Cd3Zn4SSe6 in Cm; PET-OMat-S (machine-learned potential); K$_0$: 51 GPa